[PBE+D3(BJ)] VReS3Se [P3m1, #156], cell parameters taken from WReS3Se: average DOS within approximately ±0.2 eV of the Fermi level = 0.691 states/eV per atom, spin polarization near E_F = -7.77 %, maximum local spin moment = 0.602 Bohr magnetons